DFT results

1. monoclinic Cs4ORb2Te2 (C2/m): DFT-HSE06 calculated bandgap 2.6 eV
2. tetragonal Cu2O4Zn (I41/amd): B3LYP+SOC calculated bandgap 2.5 eV
3. Mo2GeSi3 (Amm2): DFT-HSE06 calculated bandgap 0.0 eV
4. eta-AuSn4 (Ccce), +1.6% [001] uniaxial strain: DFT-HSE06 calculated bandgap 0.0 eV
5. tetragonal At2Cl2Cs2Pb (I4/mmm), -1% [110] uniaxial strain: DFT-r2SCAN calculated bandgap 2.7 eV
6. rhombohedral In4NP3 (R3m): DFT-HSE06 calculated bandgap 0.0 eV
7. rhombohedral Bi2CuO6Ru (R3), at p = 2 GPa: HISS (remark: not the ground state; doubtful) calculated bandgap 1.6 eV
8. monoclinic Nb2Re3 (C2/m): mBEEF calculated bandgap 0.0 eV
9. CdI2-type S2Si, +0.5% [11-20] uniaxial strain: rVV10 calculated bandgap 1.2 eV
10. monoclinic HfO4Zn2 (C2/m): DFT-HSE06 calculated bandgap 4.5 eV
11. hexagonal CaCdHP (P63mc): DFT-HSE06 calculated bandgap 1.9 eV
12. trigonal AsGa2N (P3m1), under biaxial strain of -1% in the (0001) plane: DFT-r2SCAN calculated bandgap 0.0 eV